Simulation summary

MgZn$_{4}$Al [Immm] by r2SCAN => real part of the relative permittivity at 633 nm -32, imaginary permittivity ε″ at 633 nm 30
Ti$_{6}$RhAu [Pm$\bar{3}$] by r2SCAN => real part of the relative permittivity at 633 nm -11, imaginary permittivity ε″ at 633 nm 24